Computed values

monoclinic HfO2 (P21/c), Os on Hf's site, charge -1, spin 1/2, about C1 symmetry, nucleus: Hf with 7 O at 2.05 to 2.23 Å, 3.16 Å from the atom with the most spin; PBEsol on HSE06 geometries; net spin on the atom (in its Voronoi cell) 0.001 electrons
4H-SiC (P63mc), Mg on Si's site next to vanadium (V, which isn't a vacancy) on Si's site, 4H polytype, charge +1, spin 1, on the hexagonal site of Si and the quasi-cubic site of Si, about Cs symmetry, nucleus: V with 4 C at 1.82 to 1.97 Å, part of the defect, 3.82 Å from the atom with the most spin; DD-PBE0 on HSE06 geometries; net spin on the atom (in its Voronoi cell) -0.010 electrons